DFT results

PBEsol on HSE06 geometries gives Al on Si's site next to Al on Si's site in ZrSiO4 (I41/amd) (charge -1, spin 1/2, about Cs symmetry, nucleus: Zr with 8 O at 2.11 to 2.34 Å, 2.34 Å from the atom with the most spin) (remark: this charge is never the stable one; the isotropic part lacks core polarization) an axial ⁹¹Zr hyperfine coupling b (A∥ = a + 2b) of 0.29 MHz.

RPBE//r2SCAN+rVV10 gives the ligand transfer F* + HBr → Br* + HF, which hands Br to a top Hf atom (originally bonded to 5 F and 3 O) on fluorine-terminated m-HfO₂(-111) with a F surface density of 18.3 nm⁻² (A = 1.31 nm² per surface cell) (remark: r2SCAN+rVV10 missed its lab check on barriers; a higher saddle may lie on the way; a lower path may exist; a surface atom is also pulled from its site; other bonds change too; the saddle covers only part of the step; the starting site has a lower form; the surface is metastable, as it has a lower form) a reverse barrier (from the adsorbed products) of 0.44 eV.

PBEsol (partly with r2SCAN force constants) + T-matrix predicts that a Mgᵢ center in 4H-SiC (4H polytype, charge state +2) (remark: not checked against measurements; the defect's scattering is probably a little low; a charged defect's resonance can depend on the cell's size; from a small supercell, whose images affect the defect strongly) has a lowest resonant phonon-scattering frequency (sharp or broad, from the scattering phase shifts) of 8.1 THz.

PBE0-D3(BJ)/SMD//B3LYP-D4 predicts that the aqueous cleavage of the Al-N bond of Al(OH)2(H2O)-NHAl(OH)2(H2O) (a cluster model of AlN) by water (helped by NH3) (3 further explicit waters, etchant at 1 mol/L, hydrolysis) (remark: this method missed its lab check; the metal has fewer neighbors than in many solids, so may react far more easily than its film; the metal may hold too few waters; ωB97M-V's barriers on metals are below measured ones; forms with a further bridge, which can be much lower, were left out) has a Gibbs energy barrier at 25 °C (largest rise from the reactants or any minimum reached first) of 50.1 kJ/mol and a log10 of the Eyring rate per bond in s⁻¹ (25 °C, 1 mol/L of etchant) of 4.0.

HSE06 on r2SCAN geometries predicts that an O atom (bonded to 1 In, 2 Ga and 1 Zn; to 1 In, 1 Ga and 1 Zn without the defect; 3.75 Å from the defect) at interstitial H (charge -1; as a hydroxyl; nearest metals Ga at 2.6 Å, Ga at 2.6 Å, Ga at 2.8 Å, Ga at 3.4 Å and Zn at 3.4 Å) in amorphous phase of In-Ga-Zn-O with 2:3:1 cation stoichiometry (remark: such values missed their lab check; a learned potential made the glass; it may ionize in a larger cell; metals trap two of the electrons, and in HSE06 such forms are almost never as stable as charge +1; the sign means little, as η is near 1) has a quadrupole coupling C_Q of ¹⁷O of -3.14 MHz.

RPBE//rev-vdW-DF2 predicts that CH3O adsorbed on Rh(111) precovered with 11.9 O per nm² (1.01 nm² cell) (remark: the same calculation in rev-vdW-DF2 missed its lab check on clean surfaces) has a formation energy (against CH4(g), H2O(g) and H2(g)) of 2.51 eV and a change in adsorption energy from the clean surface (positive if weaker) of 0.83 eV.

r2SCAN+rVV10 gives ZnO (wurtzite), In content 8.33% of cation sites, compensating cation vacancies 4.17% of cation sites (stress-free, Zn₄₂In₄O₄₈ SQS supercell, one configuration) (remark: not checked against measurements) a lattice constant a of 3.267 Å and a lattice constant c of 5.159 Å.

r2SCAN+rVV10 predicts that wurtzite AlN with 8.33% of the anions replaced by As (stress-free Al₄₈N₄₄As₄ supercell, coherent polarization reversal via the layered hexagonal structure) (remark: this method missed its lab check; real films switch at far lower fields) has an intrinsic coercive field from the path's steepest slope (forward) of 65.0 MV/cm and an intrinsic coercive field from the path's steepest slope (backward) of 65.3 MV/cm.

transition-state theory on r2SCAN+rVV10 with PBEsol's prefactor gives an adsorbed Mg monomer at a type-B step (triangular microfacet) on Hf(0001) (remark: this method missed its lab check on barriers; the slab's magnetism may be an artefact; the prefactor is assumed, and may be tenfold off) a rate per path of descending the step by exchange (25 °C) of 2.7e-05 s⁻¹, a rate per path of descending the step by exchange (100 °C) of 0.072 s⁻¹, a rate per path of descending the step by exchange (250 °C) of 590 s⁻¹ and a rate per path of descending the step by exchange (400 °C) of 87000 s⁻¹.

ωB97M-V/SMD//B3LYP-D4 predicts that the aqueous cleavage of the Si-N bond of Si(OSi(OH)3)(OH)2-NHSiH3 (a cluster model of nitride with silica on it) by OH⁻ with N(CH3)4⁺ (3 extra explicit H2O, [preassociated etchant] = 1 M, associative mechanism) (remark: this method missed its lab check; in ωB97M-V/SMD it lies below a neighboring minimum, so is no barrier from that side) has a Gibbs energy of the third transition state relative to the separated reactants (Si-N breaks, 25 °C) of -6.1 kJ/mol.

r2SCAN+rVV10//rev-vdW-DF2 predicts that CH₂OH* on PF₃-precovered Ru(0001), 2.9 PF₃ nm⁻² (lateral cell area: 1.02 nm²) (remark: the same calculation in rev-vdW-DF2 missed its lab check on clean surfaces) has a formation energy (against CH4(g), H2O(g) and H2(g)) of 0.66 eV and a change in adsorption energy from the clean surface (positive if weaker) of -0.08 eV.

HSE gives an O vacancy near the Si(001)/SiO₂ boundary (model no. 3) (5.7 Å into the amorphous SiO2 from interface 1, total charge +1, reaction: Si-H-Si → Si-Si + H on a nearby anion) (remark: one path at one site in one model; not checked against measurements) a forward barrier of 2.49 eV, a reverse barrier of 1.82 eV and a reaction energy (final less initial state) of 0.67 eV.

RPBE on r2SCAN geometries predicts that the recoil ejection of Cu from the surface of initially clean Cu(111) with 6.1 O atoms added per nm² (θ = 0° kick along the outward normal to Cu, anchored by 9 Cu-Cu and 1 Cu-O bonds, 1.13 Å below the highest atom, 0.66 nm² cell, 0 K) (remark: the same calculation in r2SCAN missed its lab check on differences between elements' cohesive energies) has a frozen-atom removal energy (to take neutral Cu far away with every atom frozen) of 3.75 eV.

transition-state theory on r2SCAN+rVV10 predicts that the etch step (*O)2SiF2 + COF2(g) → (*O)SiF3 + *OCOF (COF2 breaking the Si-O back bond; once the site has reacted with 1 HF) on amorphous SiO₂ with a surface F coverage of 4.1 nm⁻² (site: Si, initial bonds: F 1.56 Å, F 1.57 Å, O 1.60 Å, O 1.60 Å, bond broken: 1.60 Å, cell area: 1.45 nm²) (remark: this method missed its lab check on barriers; one patch of a glass that a learned potential made; one site of one small amorphous model; the surface is metastable, as it has a lower form) has a log10 of the rate of crossing the barrier in s⁻¹ (from the gas at 1 Torr, per free site, 25 °C) of -23.2, a log10 of the rate of crossing the barrier in s⁻¹ (from the gas at 1 Torr, per free site, 250 °C) of -13.1, a log10 of the rate of crossing the barrier in s⁻¹ (from the gas at 1 Torr, per free site, 600 °C) of -7.5, a log10 of the rate constant of crossing the barrier in s⁻¹ (from the adsorbed state, 25 °C) of -19.4, a log10 of the rate constant of crossing the barrier in s⁻¹ (from the adsorbed state, 250 °C) of -6.3 and a log10 of the rate constant of crossing the barrier in s⁻¹ (from the adsorbed state, 600 °C) of 0.6.

PBEsol on HSE06 geometries gives the N_As-Ga_As associate in zinc-blende GaAs (charge +1, spin 1/2, about C1 symmetry, nucleus: As with 4 Ga at 2.44 to 2.54 Å, 3.83 Å from the atom with the most spin) (remark: the isotropic part lacks core polarization; in a test radical the isotropic part was over 25% off the all-electron value) an isotropic ⁷⁵As hyperfine coupling a of 39.9 MHz and an axial ⁷⁵As hyperfine coupling b (A∥ = a + 2b) of 19.8 MHz.

r2SCAN+rVV10//rev-vdW-DF2 predicts that the ligand-dissociation step Pt(cyclo[CCHCHCHCH])(CH₃)₃* ⟶ Pt(CH₃)₃* + cyclo[CCHCHCHCH]* at the Pt(111) surface (remark: the same calculation in rev-vdW-DF2 missed its lab check; an adsorbate's ring lies on the surface, and has nearly left its metal; a pose with a barely broken bond is lower; the saddle has no imaginary mode on a rigid slab) has an activation barrier from the adsorbed reactant of 0.39 eV.